Within AM05, FeNbTi2 [Cmmm, orthorhombic] is found to have a DOS near EF (about ±0.4 eV) of 0.889 states/eV per atom.

A neutral Ge vacancy (site 1 of 12) in SnGe6Si [Cm] (32-atom cell) was studied in r²SCAN, where its DOS near EF (about ±0.4 eV) equals 0.148 states/eV per atom.

Within HSE, IrPtRhY3Zn3 [P3, trigonal] is found to have a DOS near EF (about ±0.4 eV) of 0.453 states/eV per atom.

Within r²SCAN, a neutral Co-on-P antisite (9-fold site) in Co7P4 [P-6m2] (33-atom cell) is found to have a DOS near EF (about ±0.4 eV) of 0.495 states/eV per atom, a degree of spin polarisation around EF of -29.77 %, a net spin magnetic moment per cell of 14.97 μ_B and a largest on-site spin moment of 2.298 μ_B.

Within OFR2, Nb [Fd-3m, cubic] is found to have a DOS near EF (about ±0.4 eV) of 1.041 states/eV per atom.

Within r²SCAN, a neutral Al vacancy in RuPtAl2 [P4/mmm] (32-atom cell) is found to have a DOS near EF (about ±0.4 eV) of 0.177 states/eV per atom.

Within DFT-LDA, B2 RuAl [Pm-3m] is found to have a DOS near EF (about ±0.4 eV) of 0.755 states/eV per atom.

Within HSE, Cu substituting for Co (site 8 of 8) in Ir3Rh5Co8 [P3m1] (12.5% Cu) (remark: doubtful: the cell isn't fully relaxed) is found to have a DOS near EF (about ±0.4 eV) of 0.530 states/eV per atom, a degree of spin polarisation around EF of -17.83 %, a net spin magnetic moment per cell of 17.46 μ_B and a largest on-site spin moment of 2.366 μ_B.

A Ta-on-Nb substitution in Mo4Nb [I4/m, tetragonal] (1/5 substitution) was studied in HISS, where its DOS near EF (about ±0.4 eV) equals 0.383 states/eV per atom.

Within GGA-PBEsol, HfSnTi [P6_3/mmc, hexagonal] is found to have a DOS near EF (about ±0.4 eV) of 0.856 states/eV per atom and an energy of mixing ΔE_mix (reference states: Ti2Sn and Hf2Sn, both in space group P63/mmc) of 87.63 meV atom⁻¹.

Within r²SCAN, VPtPd6 [P4/mmm] is found to have a DOS near EF (about ±0.4 eV) of 1.019 states/eV per atom and a largest on-site spin moment of 0.007 μ_B.

A Hf-on-Sc substitution in CSc2 [P-3m1, trigonal] (1/18 substitution) was studied in SG4, where its DOS near EF (about ±0.4 eV) equals 0.819 states/eV per atom.

A neutral missing Nb atom in BGeNb2 [P6_3/mmc, hexagonal] (calculated in a cell of 32 atoms) was studied in WC, where its DOS near EF (about ±0.4 eV) equals 0.457 states/eV per atom.

Within r²SCAN, AlNi2Ti [Fm-3m, cubic] is found to have a DOS near EF (about ±0.4 eV) of 0.739 states/eV per atom.

B2 PdCu [Pm-3m] was studied in r²SCAN, where its DOS near EF (about ±0.4 eV) equals 0.986 states/eV per atom.

A neutral Cu-on-Zn antisite defect (site 1 of 3) in Cu4TaZn5 [P4/mmm, tetragonal] (calculated in a cell of 40 atoms) was studied in GGA-PBEsol, where its DOS near EF (about ±0.4 eV) equals 0.299 states/eV per atom.

Within DFT-LDA, a neutral Zr-on-Hf antisite in Hf3Zr3IrSb2 [P31m] (27-atom cell) is found to have a DOS near EF (about ±0.4 eV) of 0.784 states/eV per atom.

Within HSE12s+SOC, Al6BaRh [P4/mmm, tetragonal] is found to have a DOS near EF (about ±0.4 eV) of 0.317 states/eV per atom.

Hf substituting for Ta (7-fold site) in Ta3B4 [Immm] (1 in 15) was studied in GGA-PBEsol, where its DOS near EF (about ±0.4 eV) equals 0.258 states/eV per atom.

A neutral missing S atom (site 2 of 2) in C3NS4Y8 [R-3m, rhombohedral] (calculated in a cell of 32 atoms) was studied in r²SCAN, where its DOS near EF (about ±0.4 eV) equals 0.214 states/eV per atom.

A N-on-C substitution (site 8 of 8) in ordered Hf0.5Ti0.5C [R3m, rhombohedral] (12.5% N substitution) was studied in optB88-vdW, where its DOS near EF (about ±0.4 eV) equals 0.182 states/eV per atom.

Within MGGAC, a neutral missing Pd atom in PdPtSi [P4/nmm, tetragonal] (calculated in a cell of 24 atoms) is found to have a DOS near EF (about ±0.4 eV) of 0.212 states/eV per atom.

Within GGA-PBEsol, an O-on-S substitution in AsCu3S4 [P-43m, cubic] (1/16 substitution) is found to have a DOS near EF (about ±0.4 eV) of 0.405 states/eV per atom.

Within GGA-PBEsol, a Mn-on-Nb substitution in cubic BaNbO3 (12.5% Mn substitution) is found to have a DOS near EF (about ±0.4 eV) of 0.287 states/eV per atom, a degree of spin polarisation around EF of 4.89 % and a largest on-site spin moment of 3.805 μ_B.

A neutral C interstitial in Ag5Al4 [I4/mmm, tetragonal] (calculated in a cell of 27 atoms) was studied in GGA-PBEsol, where its DOS near EF (about ±0.4 eV) equals 0.322 states/eV per atom.

Within HSE, Mo substituting for Mn in TiW2Mn [F-43m] (1 in 8) is found to have a DOS near EF (about ±0.4 eV) of 0.617 states/eV per atom.

Ca2P3Pt7Sc [I-4m2, tetragonal] was studied in rev-vdW-DF2, where its DOS near EF (about ±0.4 eV) equals 0.318 states/eV per atom.

Within r²SCAN, Rh5Sb4Sr2 [Fmmm, orthorhombic] is found to have a DOS near EF (about ±0.4 eV) of 0.523 states/eV per atom.

A Cs-on-K substitution (8-fold site) in F6K3Zn [I4/m, tetragonal] (1/9 substitution) was studied in GGA-PBEsol, where its DOS near EF (about ±0.4 eV) equals 0.659 states/eV per atom.

Within BLYP, a Co-on-Ni substitution in Ni4P4Ti5 [P-1, triclinic] (1/8 substitution) is found to have a DOS near EF (about ±0.4 eV) of 0.716 states/eV per atom.

Within GGA-PBEsol, an Y-on-Ru substitution in tetragonal perovskite O3RuSr [I4/mcm, tetragonal] (1/8 substitution) (remark: doubtful) is found to have a DOS near EF (about ±0.4 eV) of 0.498 states/eV per atom, a degree of spin polarisation around EF of -7.57 %, a net spin magnetic moment per cell of 9.971 μ_B and a largest on-site spin moment of 1.277 μ_B.

Within SOGGA11, an Y-on-Sr substitution (next to 6 P and 8 Pd) in P3Pd3Sr2 [Immm, orthorhombic] (1/8 substitution) is found to have a DOS near EF (about ±0.4 eV) of 0.373 states/eV per atom.